At the r2SCAN level, Y4B [Cmcm] shows a formation energy per atom of -0.1 eV/atom.
According to r2SCAN, NbFe2Rh3 [P4/mmm] has a formation energy per atom of -0.3 eV/atom.
According to r2SCAN+rVV10, Li3AlH4 [P-3m1] (spin-paired calculation) has a formation energy per atom of -0.3 eV/atom.
According to r2SCAN, Ba2NiRuTe6 [P-1] has a formation energy per atom of -0.8 eV/atom.
At the r2SCAN+rVV10 level, Zn3NiTe5 [P3] shows a formation energy per atom of -0.4 eV/atom.
According to r2SCAN, BeCN2 [Pbcm] has a formation energy per atom of -0.6 eV/atom.
At the r2SCAN+rVV10 level, Co2Sc2Se5 [Cm] shows a formation energy per atom of -1.2 eV/atom.
According to r2SCAN, Lu2VMnC3 [Cm] has a formation energy per atom of -0.5 eV/atom.
According to r2SCAN, ScGa3O3 [P-4m2] has a formation energy per atom of -1.9 eV/atom.
At the r2SCAN+rVV10 level, SnSb2Se3S [Pnma] shows a formation energy per atom of -0.3 eV/atom.
According to r2SCAN, CaAl2TaS6 [P21] has a formation energy per atom of -1.5 eV/atom.
At the r2SCAN level, PtAl4Ge5 [P-1] shows a formation energy per atom of -0.3 eV/atom.
According to r2SCAN, Cu2Hf2O5 [C2/c] has a formation energy per atom of -2.6 eV/atom.
According to r2SCAN, NbV2Mn6 [Fmmm] has a formation energy per atom of -0.1 eV/atom.
According to r2SCAN+rVV10, LaAgSb2O5 [P-1] has a formation energy per atom of -1.9 eV/atom.
According to r2SCAN, MgNH (magnesium imide) [P4/nmm] (spin-paired calculation) has a formation energy per atom of -0.7 eV/atom.
At the r2SCAN level, LuNbO3 [Pbcm] shows a formation energy per atom of -3.3 eV/atom.
According to r2SCAN, Fe2PdSn [P3m1] has a formation energy per atom of -0.2 eV/atom.
According to r2SCAN, K2NaMnH6 [Fm-3m] has a formation energy per atom of -0.2 eV/atom.
According to r2SCAN, Ag5Co3F14 [R-3m] has a formation energy per atom of -1.8 eV/atom.
According to r2SCAN, BaNi2Al [Pmmn] has a formation energy per atom of -0.3 eV/atom.
According to r2SCAN, Ca5Cu4S7 [P-3m1] has a formation energy per atom of -1.6 eV/atom.
According to r2SCAN, Ta2PtSn3 [P2/c] has a formation energy per atom of -0.2 eV/atom.
At the r2SCAN level, La5YGe4 [Cc] shows a formation energy per atom of -0.9 eV/atom.
At the r2SCAN level, ScAlTiO5 [Pnma] shows a formation energy per atom of -3.5 eV/atom.
At the r2SCAN+U level, Sr3CoFeO5 [Cm] shows a formation energy per atom of -2.4 eV/atom.
According to r2SCAN, ZnInHfN3 [P63mc] has a formation energy per atom of -0.8 eV/atom.
At the r2SCAN+rVV10 level, Mg2WSe4 [Cm] shows a formation energy per atom of -1.0 eV/atom.
According to r2SCAN, Ti2CuSn [I4/mmm] (no spin) has a formation energy per atom of -0.3 eV/atom.
At the r2SCAN level, Tl4O(CO3) [P21/m] shows a formation energy per atom of -1.0 eV/atom.
According to r2SCAN+rVV10, MgFe3Cu2Al4 [P4/mmm] (no spin) has a formation energy per atom of -0.1 eV/atom.
According to r2SCAN+U, Cu2MnTiO6 [P1] has a formation energy per atom of -1.8 eV/atom.